DFT results

HSE06 run on monoclinic gallium oxide, pair made of Hf at the Ga position and Be at the Ga position, charge +1, spin 1/2, on the Ga site with 4 O at a mean 1.84 Å and the Ga site with 6 O at a mean 2.00 Å, about C1 symmetry, nucleus: O with 1 Be at 1.61 Å and 2 Ga at 1.83 to 1.95 Å, 2.67 Å from the atom with the most spin finished: local p-channel spin population (PAW-sphere projection) = 0.018 electrons
HSE06 run on rock-salt magnesium oxide, pair made of a vacant O site and Li at the Mg position, charge 0, spin 1/2, about C4v symmetry, nucleus: O with 5 Mg at 2.06 to 2.10 Å and 1 Li at 2.15 Å, 4.78 Å from the atom with the most spin, mean of 4 alike finished: local p-channel spin population (PAW-sphere projection) = 0.009 electrons
HSE06 run on ordered Hf0.5Zr0.5O2 in Pc, no. 7, pair made of La at the Zr position and La at the Hf position, polar orthorhombic phase, Hf and Zr in alternate (001) planes, charge -1, spin 1/2, about C1 symmetry, nucleus: O with 1 Hf at 1.99 Å, 1 Zr at 2.15 Å, 1 O at 2.26 Å and 1 La at 2.57 Å, 2.26 Å from the atom with the most spin (remark: this charge is never the stable one; the defect's images may have set the spin's place) finished: local p-channel spin population (PAW-sphere projection) = 0.346 electrons
HSE06 run on bixbyite yttrium oxide, pair made of a H interstitial and Ge at the Y position, charge -1, spin 1/2, on the Y site with 6 O at a mean 2.28 Å, about C1 symmetry, nucleus: O with 3 Y at 2.17 to 2.24 Å, 3.18 Å from the atom with the most spin (remark: this charge is never the stable one) finished: local p-channel spin population (PAW-sphere projection) = 0.013 electrons
HSE06 run on hafnium oxide in Pca2_1, no. 29, pair made of Zr at the Hf position and Sc at the Hf position, charge 0, spin 1/2, about C1 symmetry, nucleus: O with 1 Sc at 2.16 Å and 2 Hf at 2.24 to 2.25 Å, with the most spin (remark: the electron may be partly the host's own) finished: local p-channel spin population (PAW-sphere projection) = 0.664 electrons
HSE06 run on zinc-blende boron nitride, Mg at the B position, charge +1, spin 1, about C3v symmetry, nucleus: N with 4 B at 1.55 to 1.57 Å, 2.37 Å from the atom with the most spin, mean of 3 alike (remark: probably depends on the cell's size) finished: local p-channel spin population (PAW-sphere projection) = 0.039 electrons
HSE06 run on w-aluminum nitride, pair made of a vacant Al site and Y at the Al position, charge -1, spin 1, about Cs symmetry, nucleus: N with 3 Al at 1.86 to 1.88 Å, with the most spin, mean of 2 alike finished: local p-channel spin population (PAW-sphere projection) = 0.488 electrons
HSE06 run on alpha-Al2O3 in R-3c, N on O's site next to Zr on Al's site, charge +1, spin 1/2, about C1 symmetry, nucleus: N with 3 Al at 1.91 to 2.05 Å and 1 Zr at 2.18 Å, part of the defect and with the most spin finished: local p-channel spin population (PAW-sphere projection) = 0.524 electrons
HSE06 run on InGaZnO4 in P2/m, N on O's site next to a vacancy of In, Ga and Zn ordered in rows, charge +1, spin 1/2, on the In site with 6 O at a mean 2.19 Å and the O site with 1 Ga and 3 In at a mean 2.15 Å, about C1 symmetry, nucleus: O with 1 N at 1.37 Å and 2 In at 2.21 to 2.26 Å, 1.37 Å from the atom with the most spin finished: local p-channel spin population (PAW-sphere projection) = 0.100 electrons
HSE06 run on zirconium silicate in I4_1/amd, no. 141, pair made of N at the O position and N at the O position, charge -1, spin 1/2, about C1 symmetry, nucleus: N with 1 Si at 1.66 Å and 2 Zr at 2.04 to 2.19 Å, part of the defect, 2.76 Å from the atom with the most spin (remark: this charge is never the stable one) finished: local p-channel spin population (PAW-sphere projection) = 0.091 electrons
HSE06 run on hexagonal La2O3 in P-3m1, Si on La's site next to a vacancy of La, charge -1, spin 1/2, about C1 symmetry, nucleus: O with 1 O at 2.40 Å and 4 La at 2.40 to 2.51 Å, 2.4 Å from the atom with the most spin (remark: this charge is never the stable one) finished: local p-channel spin population (PAW-sphere projection) = 0.215 electrons
HSE06 run on quartz-type germanium dioxide, pair made of F at the O position and F at the O position, charge -1, spin 1/2, about C1 symmetry, nucleus: O with 2 Ge at 1.72 to 1.81 Å, 3.96 Å from the atom with the most spin (remark: this charge is never the stable one) finished: local p-channel spin population (PAW-sphere projection) = 0.040 electrons
HSE06 run on wurtzite gallium nitride in P6_3mc, no. 186, pair made of S at the N position and Fe at the Ga position, charge +1, spin 5/2, about C3v symmetry, nucleus: N with 1 Fe at 1.93 Å and 3 Ga at 1.94 to 1.96 Å, 1.93 Å from the atom with the most spin, mean of 3 alike finished: local p-channel spin population (PAW-sphere projection) = 0.113 electrons
HSE06 run on α-quartz SiO2 in P3221, Hg on Si's site, charge +1, spin 3/2, about C1 symmetry, nucleus: O with 2 Si at 1.60 to 1.62 Å, 2.54 Å from the atom with the most spin (remark: a lower, rearranged state exists; the ground state is unsure) finished: local p-channel spin population (PAW-sphere projection) = 0.028 electrons
HSE06 run on wurtzite zinc oxide in P6_3mc, no. 186, pair made of S at the O position and N at the O position, charge +2, spin 1/2, about C1 symmetry, nucleus: N with 1 S at 1.67 Å and 3 Zn at 2.05 to 2.09 Å, part of the defect and with the most spin finished: local p-channel spin population (PAW-sphere projection) = 0.296 electrons
HSE06 run on m-zirconia, pair made of a H interstitial and La at the Zr position, charge +1, spin 1/2, about C1 symmetry, nucleus: O with 2 Zr at 2.06 to 2.13 Å, 1 O at 2.10 Å and 1 La at 2.35 Å, with the most spin (remark: a lower, rearranged state exists) finished: local p-channel spin population (PAW-sphere projection) = 0.428 electrons